According to HSE06 + spin-orbit coupling, conduction-band electrons in PdP$_{2}$O$_{6}$ in Pmna (remark: The electrons are so heavy that they may hop rather than move in bands, which the calculation assumes) has a S (300 K, doping 1e+18 cm⁻³) of -725 uV/K, a S (300 K, doping 1e+19 cm⁻³) of -527 uV/K, a S (300 K, doping 1e+20 cm⁻³) of -330 uV/K and a S (300 K, doping 1e+21 cm⁻³) of -140 uV/K.
At the r2SCAN + spin-orbit coupling level, electrons in LaInSe2 in Amm2 (remark: The undoped crystal's own electrons and holes change the coefficient by 10 μV/K or more up to 10¹⁸ per cm³ at 300 K, up to 10¹⁹ at 600 K and up to 10²⁰ at 900 K, and the second set's often at heavier doping and lower temperature too. Those values, of which some even have their sign reversed, hang on the gap, and on giving electrons and holes the same relaxation time. r2SCAN usually makes a gap too narrow. HSE06 gives these bands a gap of 0.32 eV) shows a S (600 K, doping 1e+18 cm⁻³) of 38 uV/K, a S (600 K, doping 1e+19 cm⁻³) of -118 uV/K, a S (600 K, doping 1e+20 cm⁻³) of -209 uV/K and a S (600 K, doping 1e+21 cm⁻³) of -68 uV/K.
According to r²SCAN, layered LiNbO$_{2}$ has a lattice vibrational free energy at 50 K of 73 meV per atom, a lattice vibrational free energy at 100 K of 72 meV per atom, a lattice vibrational free energy at 200 K of 67 meV per atom, a lattice vibrational free energy at 298 K of 56 meV per atom, a lattice vibrational free energy at 600 K of -15 meV per atom and a lattice vibrational free energy at 1000 K of -163 meV per atom.
At the r²SCAN level, Li$_{5}$NbO$_{5}$ in C2/c shows an electronic contribution to the dielectric constant of 3.15, an ionic dielectric constant of 7.11, a n of 1.78, a birefringence magnitude of 0.084, a below-gap reflectance of 0.078 and an optical polarizability of 11.3 Å³ per formula unit.